Simulation summary

Compound; Space group; Case; Theory; Remark; Substitution energy [eV]
lithium niobite (LiNbO₂); -; cadmium substituting for niobium (Cd_Nb), 1 in 8; SCAN+rVV10; doubtful: it includes the strain energy of another functional's geometry; 6.3
monoclinic ordered SnSi₁.₅Ge₁.₅C; C2; antimony substituting for tin (Sb_Sn), 1 in 6; SCAN+rVV10; doubtful: it includes the strain energy of another functional's geometry; 0.6
HfSnS3Se; P-1; N substituting for S (site 1 of 3), 1 in 12; r2SCAN+rVV10; -; 3.0
TaNb4Cu4Si4; I4/m; Ag substituting for Cu, 1 in 8; hybrid DFT (HSE06); -; 1.0
hexagonal BaPd₅; P6/mmm; silver substituting for palladium (Ag_Pd) (6-fold site), 1 in 30; DFT (PBEsol); -; 0.0
6R-tantalum diselenide; -; nitrogen substituting for selenium (N_Se) (site 3 of 4), 1 in 16; PET-MAD-S 1.6 (machine-learned potential); doubtful: it includes the strain energy of another functional's geometry; 0.5
hexagonal TiWCo₄; P6̄m2; hafnium substituting for titanium (Hf_Ti), 1 in 6; DFT (PBEsol); -; 0.0
hexagonal CsYbS₂; P6₃/mmc; bromine substituting for sulfur (Br_S), 1 in 16; r2SCAN+D3(BJ)-ATM; -; -1.4
tetragonal iron digermanide; I4/mcm; osmium substituting for iron (Os_Fe), 1 in 8; PET-OMat-S (machine-learned potential); -; 0.4
trirutile Ta₂VO₆; -; carbon substituting for oxygen (C_O) (site 1 of 2), 1 in 24; DFT (r2SCAN); not the ground state; 6.0
trigonal YbCdGe; P31m; indium substituting for cadmium (In_Cd), 1 in 9; MACE-MPA-0 (machine-learned potential); -; 0.1
cubic Ir₇Ni; Fm3̄m; zinc substituting for nickel (Zn_Ni), 1 in 4; MACE-MPA-0 (machine-learned potential); -; -0.3
wolframite-type nickel tungstate; -; gallium substituting for tungsten (Ga_W), 1 in 4; r2SCAN+rVV10; not the ground state; 5.7
tetragonal CsMnF₄; P4/n; zinc substituting for manganese (Zn_Mn), 1 in 4; TM; doubtful: it includes the strain energy of another functional's geometry; 1.2
La3CuGeS7; P63; P substituting for S (site 2 of 3), 1 in 14; SevenNet-0 (machine-learned potential); -; 2.1
MgCd7Te8; I-42m; Al substituting for Cd (site 3 of 3), 1 in 14; hybrid DFT (HSE06); doubtful: it includes the strain energy of another functional's geometry; 1.4
CrB-type scandium monosilicide; -; gold substituting for scandium (Au_Sc), 1 in 14; BLYP; doubtful: it includes the strain energy of another functional's geometry; 2.0
tetragonal ordered Mg₀.₅Zn₀.₅SnAs₂; I4̄; indium substituting for magnesium (In_Mg), 1 in 5; r2SCAN+SOC; doubtful: it includes the strain energy of another functional's geometry; 1.2
rhombohedral Ba₂BiTaO₆; -; rubidium substituting for barium (Rb_Ba), 1 in 6; DFT (r2SCAN); doubtful; 3.7
K2AuBr4; P4/mmm; Rb substituting for K, 1 in 8; r2SCAN+D4; -; 0.0
hexagonal La₃TiSb₅; P6₃/mcm; magnesium substituting for titanium (Mg_Ti), 1 in 4; DFT (PBEsol); -; 0.9
stannite copper cadmium tin sulfide; -; mercury substituting for copper (Hg_Cu), 1 in 8; hybrid DFT (HSE06); doubtful: it includes the strain energy of another functional's geometry; 1.8
InTe; Fm-3m; Cu substituting for In, 1 in 16; DFT (r2SCAN); doubtful; 0.8
NbPd9Ag2; P4/mmm; Pt substituting for Pd (site 1 of 4), 1 in 18; DFT (PBEsol); -; -0.3